First-principles data

Compound  Symmetry  Case  Theory  Remark  Defect formation energy [eV]
HfAlC2  P4/mmm  neutral vacant C site (next to 4 Al and 2 Hf), relative to the pure elements, supercell of 32 atoms  MS-PBEl  doubtful: it includes the strain energy of another functional's geometry  -3.19
VNi6Si  P4/mmm  neutral antisite vanadium on the Ni sublattice (next to 8 Ni, 2 Si and 2 V), relative to the pure elements, supercell of 32 atoms  r2SCAN+rVV10  doubtful: it includes the strain energy of another functional's geometry  0.37
InAl4N5  Imm2  neutral Al interstitial, 50-atom cell, from the pure elements  TM  doubtful: it includes the strain energy of another functional's geometry  4.73
Ga3AlPAs3  Pc  neutral vacant As site (next to 2 Al and 2 Ga), relative to the pure elements, supercell of 32 atoms  TM  doubtful: it includes the strain energy of another functional's geometry  2.58
CaAg6Al6  C2/m  neutral vacant Al site (site 2 of 2), relative to the pure elements, supercell of 26 atoms  DFT-PBEsol  -  0.62
MgY2Ag5  I4/mmm  neutral vacant Ag site (next to 8 Ag, 4 Mg and 2 Y), relative to the pure elements, supercell of 32 atoms  DFT-PBEsol  -  1.07
Fe2CoNi  Cm  neutral vacant Ni site, relative to the pure elements, supercell of 36 atoms  DFT-PBEsol  -  2.06
Ga3Al3N5P  Pm  neutral vacant N site (site 5 of 5), relative to the pure elements, supercell of 24 atoms  DFT-PBEsol  -  3.83
ZrNb3CN3  P3m1  neutral vacant C site, relative to the pure elements, supercell of 32 atoms  r2SCAN+D3(BJ)  -  1.66
PdGa5  I4/mcm  neutral N interstitial, 24-atom cell, Pd-rich  rSCAN  doubtful: it includes the strain energy of another functional's geometry  0.61
Ni2Cu7  P-31m  neutral Ni-on-Cu antisite (next to 6 Cu and 6 Ni), 27-atom cell, Ni-rich  hybrid DFT (HSE06)  doubtful: it includes the strain energy of another functional's geometry  0.29
In5AlAs3Sb3  Pm  neutral antisite In on the As sublattice (site 1 of 3), relative to the pure elements, supercell of 24 atoms  DFT (r2SCAN)  doubtful  1.70